We ran r2SCAN on ScIr$_3$Si$_7$ (space group R-3c) and found that its absorptive part of the interband relative permittivity at 0.5 eV is 1.3, its absorptive part of the interband relative permittivity at 0.75 eV is 5.1, its absorptive part of the interband relative permittivity at 1 eV is 6.6, its absorptive part of the interband relative permittivity at 1.25 eV is 9.9, its absorptive part of the interband relative permittivity at 1.5 eV is 14 and its absorptive part of the interband relative permittivity at 2 eV is 14.

We ran r2SCAN on Y$_2$Ni$_4$AgGe$_3$ (space group P-4m2) and found that its absorptive part of the interband relative permittivity at 0.5 eV is 73, its absorptive part of the interband relative permittivity at 0.75 eV is 36, its absorptive part of the interband relative permittivity at 1 eV is 25, its absorptive part of the interband relative permittivity at 1.25 eV is 18, its absorptive part of the interband relative permittivity at 1.5 eV is 17 and its absorptive part of the interband relative permittivity at 2 eV is 16.

When LaMgGa (space group Pnma) is calculated with r2SCAN, the size of the Mg NMR quadrupolar coupling C$_Q$ is 0.445 MHz, the highest Mg NQR frequency is 0.127 MHz, the EFG V$_{zz}$ (Ga) is -3.88 ×10²¹ V/m², the electric field gradient asymmetry η at the gallium nucleus is 0.03, the size of the Ga NMR quadrupolar coupling C$_Q$ is 16.0 MHz and the highest Ga NQR frequency is 8.02 MHz.

We ran r2SCAN on Sr$_2$ScGaO$_5$ (space group Ima2) and found that its C11 is 191 GPa, its C12 is 85.8 GPa, its C13 is 67.5 GPa, its C22 is 226 GPa, its C23 is 80.9 GPa and its C33 is 223 GPa.